Simulation summary

crystal; symmetry; system; method; remark; result
Mg3CdTe4; P-43m; Ba on Cd's site, an ordered alloy; DFT-HSE06; this charge state isn't settled; "distance between Ba and its nearest neighbor Te in the 0 charge state 3.24 Å; Δr(Ba) from the lattice site, q = 0 0.04 Å"
2H-MoTe2; P63/mmc; Ba on Mo's site; DFT-HSE06; this charge state isn't settled; "distance between Ba and its nearest neighbor Te in the 0 charge state 3.10 Å; Δr(Ba) from the lattice site, q = 0 0.11 Å; distance between Ba and its nearest neighbor Te in the -1 charge state 3.08 Å; Δr(Ba) from the lattice site, q = -1 0.10 Å; distance between Ba and its nearest neighbor Te in the -2 charge state 3.08 Å; Δr(Ba) from the lattice site, q = -2 0.06 Å"